TaNbO<sub>5</sub>(010) surface (P2<sub>1</sub>/m), 9.6 Å film | DFT (r2SCAN) | electron affinity 3.93 eV
wurtzite AlP (P63mc), (10-10) surface, 10.0 Å film | MS2 | electron affinity 3.72 eV
Mg<sub>3</sub>Zn<sub>2</sub>O<sub>5</sub>(100) surface (C2/m), 4.4 Å film | DFT (PBE) | electron affinity 4.04 eV
InGaSe<sub>2</sub> (P6<sub>3</sub>mc), 2D form, 1 layer | PBE+D3(BJ) (remark: doubtful) | electron affinity 4.45 eV
BaSrCuO2Br (R3m), (11-20) surface, 8.2 Å film | hybrid DFT (HSE06) | electron affinity 1.29 eV
HfSnO<sub>4</sub>(100) surface (P-42<sub>1</sub>m), 9.7 Å film | DFT (r2SCAN) | electron affinity 5.35 eV
MnBi<sub>2</sub>Te<sub>4</sub> (R-3m), 2D form, 2 layers | PBE+D3(BJ) | electron affinity 4.10 eV
SnGeSeTe (Pm), 2D form, 3 layers | r2SCAN+rVV10 (remark: doubtful) | electron affinity 3.36 eV
Ga6TeS2Se3, sheet | PBEsol+D3 (remark: doubtful) | electron affinity 3.88 eV
iridarsenite (IrAs<sub>2</sub>), (001)-oriented surface, 5.7 Å film | DFT (PBE) | electron affinity 4.76 eV
Ge<sub>2</sub>N<sub>2</sub>O(010) surface (Cmc2<sub>1</sub>), 5.8 Å film | DFT (PBE) | electron affinity 4.91 eV
SnGeO4 (P-421m), (100) surface, 4.7 Å film | DFT (PBE) | electron affinity 5.74 eV
SnBiSbTe4 (R3m), sheet, 2 layers | DFT (PBE) (remark: doubtful) | electron affinity 4.31 eV
Sb<sub>2</sub>Se<sub>2</sub>Te (R-3m), 2D form, 3 layers | PBE+D3(BJ) | electron affinity 4.65 eV
Ga<sub>3</sub>AlN<sub>2</sub>P<sub>2</sub>(010) surface (Cm), 7.0 Å film | DFT (r2SCAN) | electron affinity 3.61 eV
MgZnO<sub>2</sub>(11-20) surface (R3m), 6.5 Å film | WC | electron affinity 3.69 eV